DFT results

GGA-PBE run on ordered CdMnSe0.5Te1.5 (No. 156) finished: N(E) within ~0.2 eV of E_F = 0.307 states/eV per atom, DOS spin polarization near E_F = -2.06 %, maximum site-projected spin moment = 4.247 Bohr magnetons